Compound & System & Theory & Remark & Segregation energy from a substitutional site in bulk Ag (negative if bound) [eV] \\
\hline
S at the Ag Σ11 (113) symmetric tilt GB with [1$\bar{1}$0] tilt axis (fcc) & most stable interstitial site, one solute atom per 0.70 nm² & r2SCAN & this method missed its lab check & 0.45 \\